a-In-Ga-O (cation ratio In:Ga = 1:1), In atom (bonded to 5 O at 2.08 to 2.17 Å), pristine, quenched model 8 by r2SCAN (remark: such values missed their lab check, which had only other elements; a learned potential made the glass) => quadrupole coupling C_Q of ¹¹⁵In 172 MHz, field-gradient asymmetry η 0.37
a-In-Zn-O (cation ratio In:Zn = 5:1), In atom (bonded to 5 O at 2.04 to 2.29 Å), pristine, quenched model 7 by HSE06 on r2SCAN geometries (remark: such values missed their lab check, which had only other elements; a learned potential made the glass) => quadrupole coupling C_Q of ¹¹⁵In 231 MHz